DFT results

PBEsol predicts that a neutral W vacancy in a sheet of WSSe (36-atom cell, from the pure elements) has a defect formation energy of 6.2 eV.
optB86b-vdW gives a neutral O vacancy (site 8 of 8) in HfTi3O8 (space group Pm) (24-atom cell, from the pure elements) (remark: doubtful: it includes the strain energy of another functional's geometry) a defect formation energy of 6.0 eV.
PBE+D3(BJ) predicts that In_Ga⁰ in ordered In₀.₇₅Ga₀.₂₅Se (space group No. 156) (32-atom cell, μi = μi(pure element)) has a defect formation energy of 0.0 eV.
PBE gives V_S⁰ in ScAlCS (space group No. 25) (32-atom cell, μi = μi(pure element)) a defect formation energy of 4.0 eV.
LDA gives V_Mo⁰ in beta-moly disilicide (27-atom cell, Si-rich growth conditions) (remark: doubtful: it includes the strain energy of another functional's geometry) a defect formation energy of 1.8 eV.
PET-OMat-S (machine-learned potential) predicts that V_Te⁰ (next to 3 Ti) in TiSnS₂Te₂ (space group No. 156) (24-atom cell, μi = μi(pure element)) (remark: doubtful: it includes the strain energy of another functional's geometry) has a defect formation energy of 1.4 eV.
PBEsol gives V_In⁰ in Au₂InGa₂ intermetallic (space group No. 194) (30-atom cell, μi = μi(pure element)) a defect formation energy of 1.7 eV.
MACE-MPA-0+D3(BJ) (machine-learned potential) predicts that a neutral O vacancy in Na2SeO4 (space group Fddd) (28-atom cell, from the pure elements) has a defect formation energy of 1.6 eV.
r2SCAN+rVV10 predicts that Ga_Al⁰ in luzonite-type Al₀.₂₅Ga₀.₇₅As (64-atom cell, μi = μi(pure element)) (remark: doubtful: it includes the strain energy of another functional's geometry) has a defect formation energy of 0.3 eV.
PBEsol predicts that Hᵢ⁰ in ordered Zr₀.₅Hf₀.₅SSe (space group No. 164) (24-atom cell, μi = μi(pure element)) (remark: doubtful: it includes the strain energy of another functional's geometry) has a defect formation energy of 0.5 eV.
MACE-MPA-0 (machine-learned potential) gives a neutral Zr vacancy in ZrSiO (space group P4/nmm) (24-atom cell, from the pure elements) a defect formation energy of 3.3 eV.
PBE gives V_Ti⁰ in titanium aluminum nitride Ti₂AlN (space group No. 194) (32-atom cell, μi = μi(pure element)) (remark: doubtful: it includes the strain energy of another functional's geometry) a defect formation energy of 3.5 eV.
PBE predicts that V_Sn⁰ in ordered SnSe₀.₅Te₀.₅ (space group No. 166) (28-atom cell, μi = μi(pure element)) has a defect formation energy of 0.9 eV.
PBEsol predicts that V_Se⁰ in a sheet of NbSSe (36-atom cell, μi = μi(pure element)) has a defect formation energy of 1.6 eV.
PBE predicts that V_Ge⁰ in ordered Si₀.₅Ge₀.₅ (space group No. 44) (-1.2% biaxial (110) strain, 32-atom supercell, Si-rich conditions) has a defect formation energy of 3.5 eV.
LDA gives V_Zr⁰ in anatase-type zirconium(IV) oxide (30-atom cell, Zr-rich growth conditions) (remark: doubtful: it includes the strain energy of another functional's geometry) a defect formation energy of 18.8 eV.
r²SCAN gives Si_Ge⁰ in GeSi₄C (space group No. 156) (24-atom cell, μi = μi(pure element)) a defect formation energy of -0.2 eV.
PET-MAD-S 1.6 (machine-learned potential) predicts that P_Al⁰ in aluminum monophosphide (space group No. 44) (+0.8% biaxial (110) strain, 32-atom supercell, Al-rich conditions) has a defect formation energy of 4.4 eV.
MS2 predicts that V_Si⁰ (site 1 of 2) in ordered Sn₀.₂Si₀.₃Ge₀.₅ (space group No. 8) (30-atom cell, μi = μi(pure element)) (remark: doubtful: it includes the strain energy of another functional's geometry) has a defect formation energy of 2.6 eV.
PBE predicts that a neutral Fe-on-Se antisite in marcasite-type FeSe2 (space group Pnnm) (24-atom cell, Se-rich) (remark: doubtful) has a defect formation energy of 3.7 eV.
r²SCAN gives Hᵢ⁰ in IrCuAl₄ intermetallic (space group No. 166) (24-atom cell, μi = μi(pure element)) a defect formation energy of 0.4 eV.
PBEsol gives V_Mg⁰ (site 2 of 2) in ordered Mg₂Ge₀.₅Si₀.₅O₄ (space group No. 156) (28-atom cell, μi = μi(pure element)) a defect formation energy of 10.4 eV.
PET-OMAD-S+D3(BJ) (machine-learned potential) predicts that V_S⁰ in MoSSe (space group No. 62) (24-atom cell, μi = μi(pure element)) has a defect formation energy of 3.6 eV.
TPSS gives Hᵢ⁰ in ordered Hf₀.₅Zr₀.₅SeTe (space group No. 156) (24-atom cell, μi = μi(pure element)) (remark: doubtful: it includes the strain energy of another functional's geometry) a defect formation energy of 0.7 eV.